Simulation summary

| compound | symmetry | system | theory | remark | Seebeck coefficient S at T = 600 K and doping concentration 1e+18 cm⁻³ [μV/K] | Seebeck coefficient S at T = 600 K and doping concentration 1e+19 cm⁻³ [μV/K] | Seebeck coefficient S at T = 600 K and doping concentration 1e+20 cm⁻³ [μV/K] | Seebeck coefficient S at T = 600 K and doping concentration 1e+21 cm⁻³ [μV/K] |
|---|---|---|---|---|---|---|---|---|
| AgNO₃ (silver nitrate) | R3m | holes | HSE06 + spin-orbit coupling | - | 817 | 619 | 421 | 227 |
| Y₃CuO₆ | P-1 | electrons | HSE06 + spin-orbit coupling | - | -710 | -512 | -314 | -125 |
| SrIr₂Ge₂ | I4/mmm | holes | HSE06 + spin-orbit coupling | - | -1 | -1 | -1 | -1 |
| ordered CuGaSe₀.₅S₁.₅ | C2 | holes | HSE06 + spin-orbit coupling | - | 644 | 448 | 266 | 124 |
| Sr₂CdTeO₆ | P2₁/c | holes | r²SCAN + spin-orbit coupling | - | 809 | 611 | 413 | 221 |
| low-temperature monoclinic BaBiO3 | P21/c | holes | r²SCAN + spin-orbit coupling | The undoped crystal's own electrons and holes change the coefficient by 10 μV/K or more up to 10¹⁸ per cm³ at 300 K, up to 10²⁰ at 600 K and up to 10²⁰ at 900 K, and the second set's often at heavier doping and lower temperature too. Those values, of which some even have their sign reversed, hang on the gap, and on giving electrons and holes the same relaxation time. r2SCAN usually makes a gap too narrow. HSE06 gives these bands a gap of 0.60 eV | -42 | 122 | 292 | 110 |
| Cu3PSe2S2 | Pmn21 | holes | r²SCAN + spin-orbit coupling | The undoped crystal's own electrons and holes change the coefficient by 10 μV/K or more up to 10¹⁹ per cm³ at 900 K, and the second set's often at heavier doping and lower temperature too. Those values hang on the gap, and on giving electrons and holes the same relaxation time. r2SCAN usually makes a gap too narrow. HSE06 gives these bands a gap of 1.56 eV | 654 | 461 | 270 | 119 |
| GeAs2 | Pbam | electrons | HSE06 + spin-orbit coupling | - | -535 | -344 | -187 | -81 |
| α-NaFeO2-type SrHfN₂ | R-3m | electrons | r²SCAN + spin-orbit coupling | The undoped crystal's own electrons and holes change the coefficient by 10 μV/K or more up to 10¹⁸ per cm³ at 600 K and up to 10¹⁹ at 900 K, and the second set's often at heavier doping and lower temperature too. Those values hang on the gap, and on giving electrons and holes the same relaxation time. r2SCAN usually makes a gap too narrow. HSE06 gives these bands a gap of 1.13 eV | -535 | -353 | -169 | -50 |
| CaSnTeO₆ | P312 | holes | HSE06 + spin-orbit coupling | The holes are so heavy that they may hop rather than move in bands, which the calculation assumes | 853 | 654 | 456 | 262 |
| ZrNiSi | Pnma | holes | HSE06 + spin-orbit coupling | - | -35 | -34 | -24 | 48 |
| MgGeN₂ (magnesium germanium nitride) | I-42d | holes | HSE06 + spin-orbit coupling | - | 743 | 545 | 354 | 188 |